DFT results

r²SCAN+rVV10 run on PuSbCl6 (R-3, no. 148) finished: electron mass (in the ab plane) = 6.7 m_e, electron mass (along c) = 5.2 m_e
r²SCAN+rVV10 run on CdBrCl (P3m1, no. 156) finished: electron mass (in the ab plane) = 0.32 m_e, electron mass (along c) = 0.37 m_e